Task: estimate the r²SCAN with semicore states result for an O atom (bonded to 1 In, 2 Ga and 1 Zn at 1.88 to 2.27 Å) in amorphous In-Ga-Zn-O (In:Ga:Zn = 4:1:1) (pristine, quenched model 7) (remark: such values missed their lab check; a learned potential made the glass).
Answer: ¹⁷O QCC (C_Q) -3.12 MHz

Task: estimate the RPBE//r²SCAN+rVV10 result for the reaction Ga(SCH3)3* + 3 H* (on O) → Ga vacancy holding 3 H + Ga(SCH3)3(g) at a top Ga atom (originally bonded to 3 O) on clean (010) facet of β-Ga2O3 (1.37 nm² slab cell) (remark: not checked against measurements; a state may be metastable; the surface is metastable, as it has a lower form).
Answer: ΔE_des of the etch product 1.25 eV

Task: estimate the r2SCAN meta-GGA result for the vacancy-Al pair (V_O–Al_Si) in α-quartz SiO2 (No. 154) (total magnetic moment 1 μB for q = 0 and 0 μB for q = -1) (remark: one charge is never the lowest (negative U); such values missed their lab check).
Answer: lattice relaxation energy in charge state 0, starting from the relaxed structure of charge state -1 1.62 eV, mean number of phonons emitted (Huang–Rhys factor) on relaxing in charge state 0 from the charge -1 geometry 41, effective phonon energy at charge 0, 0/-1 configuration coordinate 34 meV, lattice relaxation energy in charge state -1, starting from the relaxed structure of charge state 0 2.11 eV, mean number of phonons emitted (Huang–Rhys factor) on relaxing in charge state -1 from the charge 0 geometry 37 and effective phonon energy at charge -1, 0/-1 configuration coordinate 52 meV

Q: What does r²SCAN on r²SCAN+rVV10 geometries give for an O-site vacancy at the (010)-plane 180° domain wall in Pca2₁ orthorhombic HfO2 (with the tetragonal pattern reversed and the polar layers in register, which is locally Pbca, at +1% biaxial strain across the polar axis, charge +2, defect at (0.25, 0.75, 0.25) of the non-polar parent's cell, 3-fold O site, one defect per 53 Å² of wall, wall moving with oxygen crossing the cation plane) (remark: not checked against measurements)?
A: The total barrier to moving the same area of domain wall with no defect present is 0.898 eV.

Task: estimate the r²SCAN+rVV10 result for a substitutional Mn impurity at the Sb site in rhombohedral Sb2Te3 (No. 166).
Answer: QTAIM charge of the Mn atom with the defect in the -1 charge state 0.98 e

Task: estimate the r²SCAN-D4/SMD//B3LYP-D4 result for the aqueous cleavage of the In-N bond of InF2(H2O)-NHIn(OH)2(H2O) (a cluster model of InN) by HF2⁻ (3 further explicit waters, etchant at 1 mol/L, an alternative to the lowest path found, a path on which the metal first binds the new group) (remark: this method missed its lab check; the metal has fewer neighbors than in many solids, so may react far more easily than its film; the metal may hold too few waters; ωB97M-V's barriers on metals are below measured ones; forms with a further bridge, which can be much lower, were left out).
Answer: ΔG‡ at 25 °C (maximum rise in G from the reactants or any prior minimum) 72.6 kJ/mol

Q: What does PBEsol on r²SCAN+rVV10 geometries give for perovskite BaTiO3 with 1 Mg and 2 Nb both substituting for Ti per 8 formula units (lowest-energy config. found, stress = 0, SG Cm, pseudocubic a ≤ b ≤ c) (remark: this method missed its lab check)?
A: The optical relative permittivity parallel to a is 5.63, the bb component of the electronic dielectric tensor is 5.55 and the optical-frequency dielectric constant for E ∥ c is 5.55.

Task: estimate the r²SCAN+rVV10 result for Ge/Ce-codoped ZrO2 in the antipolar Pbca phase, 3.12 cation% Ge and 3.12 cation% Ce (relaxed lattice parameters and positions (zero stress), one Zr30GeCeO64 SQS, no configurational averaging) (remark: not checked against measurements).
Answer: energy relative to the polar orthorhombic Pca2_1 phase 4.4 meV per formula unit

Task: estimate the r²SCAN on r²SCAN+rVV10 geometries result for intact adsorbed SiMeCl3 on 0.25 ML O(fcc)/Ir(111)-(2×2) (coverage 0.98 × 10¹⁴ cm⁻²) (remark: at best metastable, as a reacted form is lower).
Answer: work function of the adsorbate-covered surface 5.12 eV

Q: What does r²SCAN-D4/SMD//B3LYP-D4 with no outer waters give for the aqueous conversion of [TaO(C7H4O3)(OH)2(H2O)]⁻ (distorted octahedral, singlet, ligand bound by 1 carboxyl O and 1 phenolic O) to [Ta(C7H4O3)(OH)4]⁻ (octahedral, singlet, ligand bound by 1 carboxyl O and 1 phenolic O) (balanced by liquid water; ligand, in any protonation state: salicylate) (remark: not checked against measurements)?
A: The standard Gibbs free energy change at 25 °C is -2.6 kJ/mol.

Q: What does rev-vdW-DF2 give for CH3OH adsorbed on Mo(321) precovered with 1.8 acac per nm² (1.67 nm² cell, acac: acetylacetonate) (remark: this method missed its lab check on clean surfaces; the layer has a lower arrangement that the search missed; the clean surface's cell may differ in width)?
A: The ΔE_ads relative to the clean surface (positive = weaker adsorption) is -0.05 eV.

Q: What does PBEsol on HSE06 geometries give for the P-Mg pair (P_C–Mg_Si) in 4H-SiC (No. 186) (4H polytype, charge +1, spin 1, on the quasi-cubic site of C and the quasi-cubic site of Si, about Cs symmetry, nucleus: Mg with 4 C at 2.02 to 2.44 Å and 1 P at 2.36 Å, part of the defect, 2.11 Å from the atom with the most spin) (remark: the isotropic part lacks core polarization)?
A: The A_iso(²⁵Mg) is -0.07 MHz and the anisotropic ²⁵Mg hyperfine coupling constant b (A∥ = a + 2b) is -1.03 MHz.